Simulation summary

Within PBE, AgSb [P4/mmm, no. 123] is found to have a calculated E_g of 0.00 eV.

FeNi₂(100) [I4/mmm, no. 139] (thickness t = 6.3 Å) was studied in PBE, where its γ_surf equals 2.31 J/m^2.